## polar Pca2₁ phase of HfO2 with 3.12 cat.% Ca and compensating vacancies on 1.56% of O sites, (111) film at +1% biaxial strain, one quasi-random Hf31CaO63 cell
r2SCAN+rVV10 results
remark: not checked against measurements
lattice constant a: 5.258 Å
lattice constant b: 5.044 Å
lattice constant c: 5.079 Å

## rutile-structured TiO2 with Ti-site Si substitution (1 in 8 f.u.), (101) film clamped to the lattice of RuO2, space group P-1, the ideal rutile cell's axes
DFT (PBEsol) results
remark: not checked against measurements
lattice constant a: 4.588 Å
lattice constant b: 4.466 Å
lattice constant c: 2.920 Å
volume per formula unit: 29.92 Å³
largest deviation of a cell angle from 90°: 0.3 degrees

## an isolated pair of neutral V and Se atoms, lowest electronic state found, relative to the separate atoms
scalar-relativistic r2SCAN results
remark: not checked against measurements
interaction energy (0.6 Å apart): 727.3 eV
interaction energy (0.7 Å apart): 441.9 eV
interaction energy (0.8 Å apart): 278.2 eV

## surface reaction CC(O)O_ads → CO2_ads + C_ads over Mo(110)
RPBE//rev-vdW-DF2 results
activation barrier from the adsorbed reactant: 0.83 eV

## aqueous-phase Si–O bond scission in the SiO2 cluster model Si(OSiH3)2F-OSiH3 by HF in the presence of H3PO4, 3 further explicit waters, etchant at 1 mol/L, its parts already together, associative path
LC-ωPBE-D3(BJ)/SMD//B3LYP-D4 results
remark: this method missed its lab check; in ωB97M-V/SMD it lies below a neighboring minimum, so is no barrier from that side
Gibbs energy of the second transition state relative to the separated reactants (H transfer, 25 °C): 45.2 kJ/mol

## Sn on the Cu site at the (101)[010] symmetric tilt grain boundary in θ-CuAl2, one solute atom per 0.92 nm²
RPBE results
remark: not checked against measurements; a lower structure of the clean boundary exists
Rice-Wang change in the work of separation per solute atom (negative if embrittling) (solute at its most stable site on either fracture surface): -1.55 eV

## C15 V2Ta
r2SCAN + Boltzmann transport with electron-phonon scattering results
remark: this method missed its lab check; the mean free path is too short for Boltzmann transport to be reliable
phonon-limited resistivity at 295 K: 120 μΩ cm
electron mean free path at 295 K, as ρλ over the phonon-limited resistivity: 0.781 nm

## gas-phase dissociation Te(tBu)F → Te(tBu) + F
PBE0-D3(BJ)//ωB97X-D3(BJ) results
remark: not checked against measurements
bond dissociation energy at 0 K: 3.52 eV

## hydroxylated α-Al2O3(0001), with 15.3 bridging OH per nm², reaction O-H* + O-TiCl3* → (O)2TiCl2* + HCl (later ligand exchange; following O-H* + TiCl4 → O-TiCl3* + HCl; the grafted Ti is bonded to one O and two OH of the surface), 1.37 nm² cell
RPBE//r2SCAN+rVV10 results
remark: not checked against measurements
reaction energy (to the separated products): 0.60 eV
reaction energy (to the adsorbed products, before desorption): 0.46 eV
desorption energy of the gaseous product: 0.14 eV

## amorphous InGaZnO4 (cooled at 3 K/ps), Zn atom (bonded to 5 O at 1.93 to 2.25 Å), defect-free, quenched sample 5
DFT (r2SCAN) results
remark: such values missed their lab check; a learned potential made the glass
quadrupole coupling C_Q of ⁶⁷Zn: -6.1 MHz
field-gradient asymmetry η: 0.15

## gaseous Mo(NtBu)2Cl, name: bis(tert-butylimido)chloromolybdenum
ωB97X-D3(BJ) results
Mo-N distance (center to ligand): 1.719 Å
Mo-Cl distance: 2.312 Å
Cl-Mo-N angle: 120 degrees
N-Mo-N angle: 112 degrees

## gas-phase dissociative ionization e⁻ + CNMe → CH2NC + H⁺ + 2 e⁻, parent molecule: methyl isocyanide
r2SCAN-D4//ωB97X-D3(BJ) results
thermochemical threshold energy at 0 K: 17.36 eV

## adsorbate-free TiN(100), ordered monolayer of the phosphonic acid C8H19O3P (R-PO(OH)2 → RPO3* + H2, R = octyl), 3.2 molecules per nm², 2 per cell
optB88-vdW on rev-vdW-DF2 geometries results
remark: not checked against measurements
reaction energy per molecule (from the uncoated surface and the gas, negative if favourable): -4.10 eV

## tungstenite (WS2) [P6_3/mmc], point defect Mo_W
DD-RSH-CAM results
only stable charge: 0.00 e

## amorphous HfO2 with 6.7 OH per nm², surface Hf atom (bonded to 6 O, and to I of the adsorbate; 3.3 Å below the adsorbate-free surface's top heavy atom) beside intact adsorbed EtI, coverage 0.84 per nm²
r2SCAN+rVV10 results
remark: one small patch, and a learned potential made the glass
shortest bond length Hf-O: 1.97 Å
longest bond length Hf-O: 2.26 Å
bond length Hf-I (to the adsorbate): 3.52 Å

## gaseous Re(CF3)(CO)5
PBE0-D3(BJ) results
dipole moment: 3.26 D
HOMO energy: -8.22 eV
computed HOMO-LUMO gap: 5.89 eV
zero-point energy: 148.1 kJ/mol
standard entropy at 298 K: 540 J/(mol K)
harmonic wavenumber of the strongest infrared band: 2137 cm-1